Calculated properties

Within r²SCAN, interstitial C next to interstitial H in C (Fd-3m) (charge -1, Cs symmetry, local vibrational mode: the highest of 7 found about its light atoms, mainly a stretch of C-H) is found to have an isotope shift of the harmonic wavenumber (D in place of the defect's H) of -1025.8 cm-1, a harmonic H/D wavenumber ratio (D in place of the defect's H) of 1.370 and an isotope shift of the harmonic wavenumber (¹³C in place of ¹²C at the defect's C) of -8.8 cm-1.
an isolated Ru adatom on Mo(110) with 25% Ni in the top layer was studied in RPBE (remark: the same calculation in r2SCAN+rVV10 missed its lab check on metal adatoms; the added element's arrangement is assumed), where its adsorption energy from the free atom (negative if bound) equals -5.642 eV.
Within LAK on r2SCAN geometries, an O atom (bonded to 1 Ga and 2 Zn; 2.53 Å from the defect) at an O vacancy holding two H (charge 0; as two H on metals; the missing O was bonded to 2 Ga and 1 Zn; nearest metals Ga at 1.8 Å, Zn at 1.9 Å, Ga at 2.2 Å, Zn at 3.2 Å and Ga at 3.2 Å) in amorphous ternary oxide containing gallium and zinc in a mole ratio of 1 to 1 (remark: such values missed their lab check; a learned potential made the glass; the sign means little, as η is near 1) is found to have a quadrupole coupling C_Q of ¹⁷O of 2.71 MHz.
the aqueous half-reaction [MoOF4(H2O)] + H⁺ + e⁻ ⇌ [MoOF3(HF)(H2O)] was studied in r2SCAN-D4/SMD//B3LYP-D4 with no outer waters (remark: the same calculation in ωB97M-V/SMD missed its lab check; the method's mean absolute error on like measurements is 0.26 V), where its standard reduction potential vs SHE equals -0.17 V.
A full inhibitor layer of pentanenitrile (bound by BuCN → C5H8N* + ½ H2) on bare ruthenium(0001) (1.57 nm² slab cell, inhibitor loading 2.5 molecules/nm²) was studied in r2SCAN+rVV10, where its mean length of the C-Ru bonds to the surface equals 2.21 Å, its mean length of the N-Ru bonds to the surface equals 2.10 Å, its mean Bader charge of a molecule's largest adsorbed fragment equals -1.06 e and its change in the cell's dipole moment from the uninhibited surface (positive if its positive end points outward) equals 1.21 e Å.
The reaction BuSH → SBu* + H* (by S-H scission, opening one of the surface's Si-N bonds; BuSH = butanethiol) on β-Si3N4(0001) with 6.0 OH and 6.0 NH per nm² (1.50 nm² cell) was studied in optB88-vdW//r2SCAN+rVV10 (remark: not checked against measurements; the slab has a lower form), where its reaction energy (from the separated reactants to the adsorbed products) equals 1.02 eV.
Within ωB97M-V//ωB97X-D3(BJ), the gas-phase dissociation NF2Br⁻ (in loosely held pieces) → NF2⁻ + Br (remark: not checked against measurements) is found to have a dissociation energy at 0 K of 2.31 eV.
Within dielectric-dependent range-separated hybrid r2SCAN, Te-substitutional Mo in freestanding ML 2H-MoTe2 (remark: such values missed their lab check) is found to have a transition level above valence band (0/-1) of 1.19 eV, a transition level below conduction band (0/-1) of 0.71 eV and a transition level relative to the vacuum level (0/-1) of -4.21 eV.
nitrogen-doped 4H-SiC (P6_3mc) containing 3.0×10²¹ cm⁻³ of substitutional N_Si (6.25% of that sublattice) (r2SCAN cell dimensions of the dopant-free crystal, periodic neutral dopants, k site 4-fold coordinated by C, local point group m, spin-orbit effects excluded) was studied in HSE06 on r2SCAN geometries (remark: not checked against measurements; another form is close in energy, and other methods may prefer it; the valence band edge is ill-defined), where its shift on doping of the lowest level into which the valence band edge splits (minority spin) equals -0.333 eV, its spectral weight of the lowest level into which the valence band edge splits (minority spin) equals 15 %, its shift on doping of the second-lowest level into which the valence band edge splits (minority spin) equals -0.154 eV, its spectral weight of the second-lowest level into which the valence band edge splits (minority spin) equals 9 %, its shift on doping of the third-lowest level into which the valence band edge splits (minority spin) equals -0.004 eV and its spectral weight of the third-lowest level into which the valence band edge splits (minority spin) equals 46 %.
Pca21-phase Hf0.5Zr0.5O2 with tin on 6.25% of its cation sites and charge-uncompensated vacancies on 1.56% of its O sites (zero stress, single Hf15Zr15Sn2O63 SQS, homogeneous polarization switching via Pbcm, O ions crossing the cation planes) was studied in r²SCAN (remark: the same calculation in r2SCAN+rVV10 missed its lab check; real films switch at far lower fields), where its intrinsic coercive field from the path's steepest slope (forward) equals 14.9 MV/cm and its intrinsic coercive field from the path's steepest slope (backward) equals 15.6 MV/cm.
The reaction O-H* + SiH2(NHtBu)2 → O-SiH2(NHtBu)* + tBuNH2 (first ligand exchange) on hydroxylated (0001) surface of α-Al2O3 with a bridging OH density of 15.3 nm⁻² (1.37 nm² supercell) was studied in r2SCAN+rVV10, where its H-N distance at the transition state (a bond that the reaction forms) equals 1.98 Å, its Si-O distance at the transition state (a bond that the reaction forms) equals 1.80 Å, its O-H distance at the transition state (a bond that the reaction breaks) equals 0.99 Å, its Si-N distance at the transition state (a bond that the reaction breaks) equals 1.80 Å and its lower bound on the transition state's imaginary frequency equals 973 cm-1.
Within PBEsol, ruthenium aluminide (RuAl) (Pm-3m, no. 221) (fully relaxed (123)[11-1] shear deformation) is found to have a true shear stress (at 1.4% shear strain) of 1.39 GPa, a true shear stress (at 3.5% shear strain) of 3.50 GPa, a true shear stress (at 7% shear strain) of 7.10 GPa, a true shear stress (at 10.5% shear strain) of 10.7 GPa, a true shear stress (at 14% shear strain) of 14.1 GPa and a true shear stress (at 17.5% shear strain) of 16.9 GPa.